With r2SCAN with semicore states, we obtain for a Zn atom (bonded to 4 O at 1.94 to 2.02 Å) (the higher in coupling of 2 such) in a-InGaZnO4 (low density, 5.53 g/cc) (defect-free quenched configuration #7) (remark: such values missed their lab check; a learned potential made the glass) a zinc-67 quadrupolar coupling C_Q of 23.2 MHz.
Calculations on a Zn atom (bonded to 4 O at 1.98 to 2.06 Å) in amorphous In-Ga-Zn-O (In:Ga:Zn = 2:1:3) (defect-free quenched configuration #1) with LAK on r2SCAN geometries (remark: such values missed their lab check; a learned potential made the glass) yield a zinc-67 quadrupolar coupling C_Q of 13.7 MHz.
Calculations on a Zn atom (bonded to 4 O at 1.93 to 2.04 Å) in amorphous indium zinc oxide with an atomic In:Zn ratio of 1:3 (defect-free quenched configuration #1) with r2SCAN (remark: such values missed their lab check; a learned potential made the glass) yield a zinc-67 quadrupolar coupling C_Q of 23.1 MHz and an electric field gradient asymmetry parameter of 0.65.
Calculations on a Zn atom (bonded to 4 O at 1.88 to 2.04 Å) in amorphous gallium zinc oxide with an atomic Ga:Zn ratio of 1:2 (defect-free quenched configuration #1) with LAK on r2SCAN geometries (remark: such values missed their lab check; a learned potential made the glass) yield a zinc-67 quadrupolar coupling C_Q of -23.5 MHz.
Calculations on a Zn atom (bonded to 5 O at 1.93 to 2.32 Å) in amorphous In-Ga-Zn-O (In:Ga:Zn = 3:1:2) (defect-free quenched configuration #7) with r2SCAN with semicore states (remark: such values missed their lab check; a learned potential made the glass) yield a zinc-67 quadrupolar coupling C_Q of 21.2 MHz.
With LAK on r2SCAN geometries, we obtain for a Zn atom (bonded to 5 O; 3.01 Å from the defect) at interstitial H (charge -1; as H on metal; nearest metals Zn at 1.7 Å, Zn at 1.7 Å, Zn at 2.7 Å, In at 2.9 Å and Zn at 3.0 Å) in amorphous In-Ga-Zn-O (In:Ga:Zn = 1:1:2) (remark: such values missed their lab check; a learned potential made the glass; usually not the lowest form at this charge) a zinc-67 quadrupolar coupling C_Q of 10.4 MHz.
Calculations on a Zn atom (bonded to 4 O; 2.38 Å from the defect) at interstitial H (charge -1; as a hydroxyl; nearest metals Zn at 2.4 Å, Ga at 2.4 Å, Zn at 2.6 Å, Ga at 2.9 Å and Zn at 3.2 Å) in amorphous In-Ga-Zn oxide (In:Ga:Zn = 1:3:6) with LAK on r2SCAN geometries (remark: such values missed their lab check; a learned potential made the glass; it may ionize in a larger cell; metals trap two of the electrons, and in HSE06 such forms are almost never as stable as charge +1) yield a zinc-67 quadrupolar coupling C_Q of -11.0 MHz.
Calculations on a Zn atom (bonded to 4 O at 1.93 to 2.05 Å) (the lower in coupling of 2 such) in amorphous In-Ga-Zn-O (In:Ga:Zn = 1:3:2) (defect-free quenched configuration #2) with r2SCAN with semicore states (remark: such values missed their lab check; a learned potential made the glass) yield a zinc-67 quadrupolar coupling C_Q of -20.8 MHz.
Calculations on a Zn atom (bonded to 4 O; 3.68 Å from the defect) at an O vacancy holding one H (charge +1; as H on metal; the missing O was bonded to 3 In; nearest metals In at 1.8 Å, In at 2.1 Å, In at 3.5 Å, In at 3.6 Å and In at 3.6 Å) in amorphous indium zinc oxide with an atomic In:Zn ratio of 2:1 with r2SCAN (remark: such values missed their lab check; a learned potential made the glass; includes a lasting rearrangement of the glass; the sign means little, as η is near 1) yield a zinc-67 quadrupolar coupling C_Q of 20.9 MHz and an electric field gradient asymmetry parameter of 0.99.
Calculations on a Zn atom (bonded to 4 O; 3.22 Å from the defect) at an O vacancy holding two H (charge 0; as two H on metals; the missing O was bonded to 4 In; nearest metals In at 2.3 Å, In at 2.6 Å, In at 2.6 Å, In at 2.8 Å and Zn at 3.0 Å) in amorphous indium zinc oxide with an atomic In:Zn ratio of 1:2 with r2SCAN (remark: such values missed their lab check; a learned potential made the glass) yield a zinc-67 quadrupolar coupling C_Q of 42.4 MHz and an electric field gradient asymmetry parameter of 0.77.
With r2SCAN with semicore states, we obtain for a Zn atom (bonded to 4 O at 1.90 to 2.06 Å) (the higher in coupling of 2 such) in amorphous gallium zinc oxide with an atomic Ga:Zn ratio of 1:5 (defect-free quenched configuration #1) (remark: such values missed their lab check; a learned potential made the glass) a zinc-67 quadrupolar coupling C_Q of 29.1 MHz.
With LAK on r2SCAN geometries, we obtain for a Zn atom (bonded to 4 O; 3.72 Å from the defect) at interstitial H (charge -1; as H on metal; nearest metals Zn at 1.6 Å, Zn at 1.7 Å, Zn at 2.7 Å, Zn at 2.8 Å and In at 2.8 Å) in amorphous indium zinc oxide with an atomic In:Zn ratio of 1:5 (remark: such values missed their lab check; a learned potential made the glass; usually not the lowest form at this charge) a zinc-67 quadrupolar coupling C_Q of 21.3 MHz.